rev-vdW-DF2 gives the reaction MoH2Cp2* → MoHCp2* + H* on Si-terminated tetragonal MoSi2(112) precovered with 3.6 N(CH3)2 per nm² (surface cell area 1.65 nm²) (remark: this method missed its lab check on clean surfaces' barriers; any barrier to entering the layer is left out) a transition-state energy referenced to the vapour-phase reactant of 0.25 eV.

LAK ΔSCF on r²SCAN geometries gives a Zn atom (neighbours O at 1.95, 2.03 and 2.09 Å; H at 1.53 Å; nearest metal Zn at 2.96 Å; 1.53 Å from the defect) at an O vacancy with one H 4.2 Å away (charge -1; as H on metal; the missing O was bonded to 2 In and 1 Zn; the metals nearest to the vacant site are In at 1.6 Å, In at 1.8 Å, Zn at 2.2 Å, Zn at 2.6 Å and In at 3.4 Å) in amorphous InGaZnO4 of low density (5.24 g/cm³) (remark: not checked against measurements; a learned potential made the glass; metals trap two of the electrons, and in HSE06 such forms are almost never as stable as charge +1; without the cell's charged background, about 0.2 eV higher per unit of positive charge) a ΔEB(Zn 2p) with respect to the pristine-film Zn average of 0.17 eV.

r²SCAN molecular dynamics predicts that a recoiling As atom in InGaAs2 (CuAu-ordered zinc blende structure, bonded to 2 Ga and 2 In, 144-atom cell at 0 K, kicked along [-1 0.25 0.08], 41° from pointing at a bonded neighbour, on a line that passes 1.6 Å from the Ga atom 1.9 Å ahead) (remark: not checked against measurements) has a threshold displacement energy for any permanent damage of 16.4 eV and a displacement threshold Td for generating any Frenkel pair of 16.4 eV.

rev-vdW-DF2 with HSE06 band edges predicts that an Au interstitial (Au_i) in InSb (Δμi = 0 for all elements, relative to the elemental phases) (remark: an unsure finite-size correction; a lower state may be missing; not checked against measurements) has an energy of defect formation with the Fermi level at the gap centre of 0.92 eV and a most stable charge state with the Fermi level at midgap of 1 e.

HSE06 ΔSCF on r²SCAN+rVV10 geometries gives a surface O atom (bonded to 2 Zr, and to Mo of the adsorbate; 0.4 Å above the adsorbate-free surface's top heavy atom; one of 2 alike) beside reacted MoO2Cl2 (split into ClMoO2 (on O and Zr) and Cl (on Zr)) on bare (001) surface of monoclinic ZrO2 (adsorbed at an areal density of 0.93/nm²) (remark: its lab check passed, but had no case like this; the surface is metastable, as it has a lower form; other products may be lower) an EB(O 1s) (adsorbate-free surface E_vac = 0, calibrated to one experimental line) of 536.00 eV and a XPS chemical shift of O 1s from the substrate component of 0.32 eV.

rev-vdW-DF2//r²SCAN+rVV10 gives Ta(NMe2)5 adsorbed on GaN(0001), with NH2 on three in four of the top Ga atoms and NH3 on the rest (0.95 intact molecules per nm²) (remark: not checked against measurements; the slab has an unscreened polarization field) an E_ads (negative for stable adsorption) of -0.68 eV.

transition-state theory on rev-vdW-DF2//r²SCAN+rVV10 predicts that the etch step (*O)2Si(CH3)2 + HF(g) + H2O(g) → (*O)2SiF(CH3) + CH4(g) + H2O(g) (HF replacing CH3, with H2O as the proton's relay) on a-SiO2 with 4.1 Si-CH3 groups/nm² (reacting Si: initial d(Si-O) = 1.64, 1.65 Å, d(Si-C) = 1.84, 1.85 Å, 1.85 Å bond broken, 1.45 nm² supercell) (remark: r2SCAN+rVV10 missed its lab check on barriers; may include the release of crowding strain; one patch of a glass that a learned potential made; one site of one small amorphous model) has a log10(k/s⁻¹) for barrier crossing from the adsorbed state at 25 °C of -23.9, a log10(k/s⁻¹) for barrier crossing from the adsorbed state at 250 °C of -9.3 and a log10(k/s⁻¹) for barrier crossing from the adsorbed state at 600 °C of -1.5.

HSE06-D3(BJ)//r²SCAN+rVV10 with a ωB97M-V cluster correction gives the etch step (*Si)2(*SiBr)SiBr + Cl2(g) → (*Si)2SiBrCl + *SiBrCl (Cl2 breaking the Si-Si dimer bond) on dimerized Si(100)-(2×1) with one terminal Si-Br bond per dimer atom (1.18 nm² surface cell) (remark: r2SCAN+rVV10 missed its lab check on barriers; a lower path may exist) an E(TS) − E(adsorbed reactants) of 1.27 eV, an ETS (relative to separated reactants) of 1.10 eV, an activation energy of the reverse reaction of 2.15 eV and an overall activation energy (maximum energy increase from any state to any subsequent state) of 1.27 eV.

ωB97M-V/SMD//B3LYP-D4 predicts that the second intermediate in the aqueous cleavage of the Si-O bond of Si(OH)3-OH by H3PO4 (2 further explicit waters, etchant at 1 mol/L, associative path; at this point: adduct) has a Si-O Wiberg bond order (bond to the leaving group) of 0.31, a charge of the central Si in Knizia's intrinsic atomic orbital scheme of 1.90 e and a charge of the departing O atom in the intrinsic atomic orbital basis of -0.70 e.

PBE0-D3(BJ)/SMD//B3LYP-D4 predicts that HF-induced splitting of Sn(OH)2F-OSn(OH)3 (SnO2 model cluster) at its Sn–O bond under aqueous conditions (3 addl. explicit H2O, 1 M etchant, alt. path (not lowest found), ligand association at the metal first) (remark: this method missed its lab check; the metal has fewer neighbors than in many solids, so may react far more easily than its film; the metal may hold too few waters; ωB97M-V's barriers on metals are below measured ones; forms with a further bridge, which can be much lower, were left out) has a largest free energy barrier at 25 °C measured from the reactants or any preceding minimum of 56.6 kJ/mol.

BEEF-vdW on rev-vdW-DF2 geometries predicts that an ordered monolayer of the carboxylic acid C13H23F3O2 (R-COOH → RCOO* + ½ H2, R = 12,12,12-trifluorododecyl) on bare W(110) (3.54 molecules per nm², 1 per cell) (remark: not checked against measurements; a carboxylate has bent over, and binds through its carbon too) has a per-molecule reaction energy ΔEr (from the uncoated surface and gaseous reactant, ΔEr < 0 favorable) of -2.57 eV.

HISS gives interstitial In near the interface of amorphous Al2O3 on amorphous InGaZn4O7 (1.6 Å into the amorphous InGaZn4O7 from interface 2, bonded to 5 O at charge +3, bonded to 4 O + 1 Zn at charge +1) (remark: one site in one model; includes a wider rearrangement of the stack; the defect moves or rebonds away from this site; not converged with the cell's size; its depth differs with its charge; the same calculation in HSE06 missed its lab check) an effective correlation energy U (negative for negative-U behavior), charge state +2 of -0.53 eV.

HSE06 hybrid DFT gives the Li-N pair (Li_Zn–N_Se) in ZnSe (lowest-energy configuration for each charge state) (remark: not checked against measurements) a relaxation volume in charge state -1 with the Fermi level at the valence band maximum of -19.8 Å³, a trace of the relaxation volume tensor for q = -1, EF at the CBM of -31.3 Å³, a ∂E^f/∂ε_biax, (001) plane, tensile ε > 0, q = -1, EF = VBM of 65 meV/%, a strain sensitivity of the defect formation energy under [110] uniaxial tensile stress, signed minimum over orientations (q = -1, Fermi level at VBM) of 24 meV/% and a strain coefficient of the formation energy (tension positive) for uniaxial loading along [110] with free lateral relaxation, most positive over orientations, charge -1, Fermi level at EV of 41 meV/%.

ωB97M-V/SMD//B3LYP-D4 predicts that the aqueous cleavage of the Si-O bond of Si-OH at a corner of the cage Si4O6, whose other corners bear H (a cluster model of SiO2) by HF2⁻ (3 additional explicit H₂O, etchant at 1 mol L⁻¹, alternative pathway (associative) rather than the lowest found) (remark: this method missed its lab check) has a largest free energy barrier at 25 °C measured from the reactants or any preceding minimum of 33.3 kJ/mol.

rev-vdW-DF2 predicts that Al(CH3)2Cl adsorbed on the Al/Ru-terminated RuAl(110) surface (remark: this method missed its lab check on binding energies; some starts fell apart, so it may be short-lived) has a G_ads (harmonic), 10 Pa, 200 °C of -0.56 eV, a G_ads (harmonic), 10 Pa, 300 °C of -0.29 eV and a G_ads (harmonic), 10 Pa, 400 °C of -0.02 eV.

r²SCAN+rVV10 predicts that yttrium-doped Hf0.75Zr0.25O2 in the polar Pca2_1 phase, Y on 12.5% of cation sites with compensating V_O on 3.12% of O sites (unstressed, a single quasi-random Hf21Zr7Y4O62 supercell, uniform P reversal in which polar and spacer layers trade places) (remark: not checked against measurements) has an energy barrier for polarization reversal of 46.4 meV per formula unit, an energy of the switched state referenced to the as-built state, dopants staying on the same sites of 42.4 meV per formula unit and a c-axis spontaneous polarization, half the polarization change on switching of 41.6 μC/cm2.

LAK on r²SCAN geometries gives an O atom (bonded to 2 Ga and 1 Zn; 2.84 Å from the defect) at interstitial H (charge -1; as a hydroxyl; nearest metals Ga at 2.4 Å, Zn at 2.5 Å, Zn at 2.5 Å, Ga at 2.8 Å and Ga at 3.0 Å) in amorphous ternary oxide containing gallium and zinc in a mole ratio of 1 to 1 (remark: such values missed their lab check; a learned potential made the glass; metals trap two of the electrons) a ¹⁷O quadrupole coupling C_Q (eQV_zz/h) of 4.66 MHz.

r²SCAN ΔSCF on r²SCAN+rVV10 geometries gives a surface O atom (bonded to 2 Hf, and to C of the adsorbate; 2.2 Å below the adsorbate-free surface's top heavy atom) beside intact adsorbed CH2 on OH-terminated amorphous HfO2 (6.7 OH nm⁻²) (adsorbed at an areal density of 0.84/nm²) (remark: its lab check passed, but had no case like this; one small patch, and a learned potential made the glass; at best metastable, as a reacted form is lower; a bond of the surface opens) an EB(O 1s) (adsorbate-free surface E_vac = 0, calibrated to one experimental line) of 535.48 eV, a XPS chemical shift of O 1s from the substrate component of 1.13 eV, an O 1s initial-state shift vs. the substrate line of 0.72 eV and an O 1s core-level shift from the substrate line (final-state part only) of 0.41 eV.

binary-encounter-Bethe (BEB) theory on G0W0 levels//ωB97X-D3(BJ) gives gaseous Mg(SH) (name: (sulfanyl)magnesium) (remark: not checked against measurements) an electron energy at the peak of the ionisation cross section of 48 eV.

r2SCAN meta-GGA gives Co on the Si site at the coincidence interface between tetragonal WSi2(110) and Ti-terminated TiN(111) (A = 0.71 nm² per solute, coincidence lattice of 4:9 surface meshes, azimuthal rotation 0.2°, TiN strained by 1.2% and 0.4%) (remark: not checked against measurements; an idealized interface, with no sites tried inside the TiN; may not be fully relaxed; the conductor would break within itself first) a segregation energy at the TiN fracture surface relative to substitutional solute in bulk WSi2 (negative if favourable) of 0.35 eV.

RPBE ΔSCF on r²SCAN+rVV10 geometries predicts that a Cl atom (in Cl3Si; bonded to Si; one of 2 alike) of reacted SiCl4 (split into Cl3Si (on Pd) and Cl (on Pd)) on bare Pd(111) (coverage 0.95 per nm²) (remark: its lab check passed, but had no case like this; other products may be lower) has a binding energy of the Cl 2p3/2 photoemission line (zero at the Fermi level, calibrated using one measured line) of 198.31 eV.

LAK on r²SCAN geometries gives a Ga atom (bonded to 5 O; 3.76 Å from the defect) at interstitial H (charge -1; as a hydroxyl; nearest metals Zn at 2.4 Å, Zn at 2.6 Å, Ga at 2.7 Å, In at 2.7 Å and In at 3.0 Å) in non-crystalline In–Ga–Zn oxide with [In]:[Ga]:[Zn] = 3:2:1 (remark: such values missed their lab check; a learned potential made the glass; metals trap two of the electrons, and in HSE06 such forms are almost never as stable as charge +1; includes a lasting rearrangement of the glass) a nuclear quadrupole coupling constant C_Q of ⁷¹Ga of 9.9 MHz.

r²SCAN+rVV10 with HSE06 band edges predicts that Cd substituting for Al (Cd_Al) in ordered Ga0.5Al0.5Sb (P-4m2) (ordered alloy, elemental reference states for all atomic chemical potentials) (remark: not checked against measurements) has an energy of defect formation with the Fermi level at the gap centre of 0.65 eV and a most stable charge state with the Fermi level at midgap of -1 e.

r²SCAN+rVV10 gives O3/TiC(100), clean surface (0.82 intact molecules per nm²) (remark: this method missed its lab check; at best metastable, as a reacted form is lower in r2SCAN+rVV10) an E_ads (negative for stable adsorption) of -2.40 eV.

PBEsol on r²SCAN geometries gives Cd on Re's site in Re (P63/mmc) (remark: not checked against measurements) an E_sol(Cd) vs. bulk Cd of 1.99 eV.

rev-vdW-DF2 gives CoCp2 adsorbed on Co/Si-terminated CoSi(100) precovered with 10.2 H per nm² (surface cell area 1.56 nm²) (remark: includes a transfer of charge that depends on the cell, and is probably overstated) a net atoms-in-molecules (AIM) charge of the adsorbate of 0.58 e, a change in work function due to adsorption of -1.81 eV and a largest harmonic frequency of the adsorbed species of 3153 cm⁻¹.

r²SCAN-D4//ωB97X-D3(BJ) predicts that the reactant complex of the gas-phase ligand exchange SiH3N(CH3)2 + TiCl4 → SiH2ClN(CH3)2 + TiHCl3 (singlet) (remark: not checked against measurements) has a H − H(separated reactants) at 298 K of -38.1 kJ/mol.

r²SCAN with half a core hole gives an O atom (neighbours Ga at 1.88 Å (which has 4 O), In at 2.05 Å (5 O), In at 2.36 Å (7 O), In at 2.44 Å (6 O); 2.31 Å from the defect) at an O vacancy (charge +2; the missing O was bonded to 3 In and 1 Ga; nearest metals In at 2.4 Å, In at 2.4 Å, In at 2.5 Å, Ga at 2.6 Å and Ga at 2.6 Å) in non-crystalline In–Ga–Zn oxide with [In]:[Ga]:[Zn] = 2:3:1 (broadening of 1 eV, energy axis shifted so the ZnO peak matches experiment) (remark: not checked against measurements; a learned potential made the glass; includes a lasting rearrangement of the glass) an O K-edge XAS peak cross-section (1st of 4 peaks) of 1.24 Mb, a peak absorption cross section at the oxygen K edge (2nd peak out of 4) of 0.98 Mb, a maximum cross-section of the 3rd of 4 peaks in the O K-edge absorption spectrum of 0.86 Mb and an O K-edge XAS intensity at the top of peak 4 of 4 (as a cross section) of 0.48 Mb.

HSE06 on r²SCAN geometries gives an O atom (bonded to 1 In and 3 Zn; 3.49 Å from the defect) at an O vacancy (charge 0; the missing O was bonded to 2 In and 2 Zn; nearest metals In at 1.4 Å, Zn at 1.7 Å, In at 2.6 Å, Zn at 2.7 Å and Zn at 3.0 Å) in amorphous ternary oxide containing indium and zinc in a mole ratio of 1 to 1 (remark: such values missed their lab check; a learned potential made the glass; it may ionize in a larger cell) a ¹⁷O quadrupole coupling C_Q (eQV_zz/h) of -3.49 MHz.

DD-r²SCAN + one-dimensional multiphonon theory with HSE06 coupling gives Fe on B's site in BN (F-43m) (net spin 4 μB at charge +1 and 5 μB at charge 0, in a metastable form at charge +1) (remark: a lower electronic state was found; from an extrapolated curve; such values missed their lab check badly, and real capture can be far faster) a direct multiphonon hole capture cross-section at 300 K, charge state 0 of 6.5e-15 cm².

CCSD(T)//ωB97X-D3(BJ) gives the gas-phase dissociative ionization e⁻ + SiEt3Cl → SiEt2Cl + C2H5⁺ + 2 e⁻ (remark: not checked against measurements) a thermodynamic energy threshold E_thr at 0 K of 11.91 eV.

r²SCAN+rVV10 predicts that the reaction La* + Hacnac(g) → La(acnac)* + H* (on O) (acnac = 4-iminopent-2-en-2-olate) at a top La atom (originally bonded to 6 O) on clean hexagonal La2O3(0001) surface (1.20 nm² surface cell) (remark: not checked against measurements) has a ΔE of ligand uptake of -1.53 eV.